DFT results

rhombohedral Ru-Rh-Co compound Ru3Rh3Co2 in R-3m, No. 166 by PBEsol → minimum optical phonon frequency ω_min at the Γ point (imaginary modes negative) 57.94 cm⁻¹
tetragonal Fe-Pt-Pd compound Fe5Pt4Pd in P4/mmm, No. 123, (110) face, 5.7 Å film by HSE06 → calculated bandgap 0.00 eV
MgRh2Ga4 in P42/mnm, neutral Mg-on-Rh antisite, 28-atom cell, from the pure elements by r2SCAN → formation energy 1.93 eV
triclinic Ba-Sr-Ca compound Ba3Sr3Ca8 in P-1, No. 2, Ba_Ca⁰ defect (next to 4 Ba, 6 Ca and 2 Sr), 28-atom cell, from the pure elements by HSE06 (remark: doubtful: it includes the strain energy of another functional's geometry) → formation energy 0.12 eV
triclinic CdHg5SeTe5 in P1, No. 1, Va_Te⁰ defect (site 5 of 5), 24-atom cell, from the pure elements by PET-OMAD-S (machine-learned potential) → formation energy 1.24 eV
Cd4ZnS5 in R3m, (11-20) surface, 4.0 Å film by r2SCAN → E_vac − E_VBM 6.26 eV
epsilon-Ti2N in P42/mnm, (101) surface, 5.1 Å film by PBEsol → work function 3.05 eV
orthorhombic Zr-Pt-Zn compound ZrPt6Zn5 in Cmmm, No. 65, (010) face, 18.0 Å film by r2SCAN+SOC → work function 4.75 eV
HfTi3V2Ta4C10 in Pm by PBEsol → mean atomic volume 10.3 A^3/atom
hexagonal Ba-Al compound Ba2Al in P-62m, No. 189 by r2SCAN → a-axis length 8.971 angstrom, lattice constant c 5.657 angstrom, calculated density 3.812 g/cm3, mean NN distance 3.522 angstrom, closest atom–atom distance 3.386 angstrom
trigonal SnSi4C5 in P3m1, No. 156, Sb_Si defect (site 1 of 4), 1 in 16 by PBEsol+D3(BJ) (remark: doubtful: it includes the strain energy of another functional's geometry) → substitution energy E_sub 4.04 eV
CuBi3O6 in P2/m by r2SCAN (remark: doubtful: two programs disagree under PBEsol) → electron band mass 4.54 m_0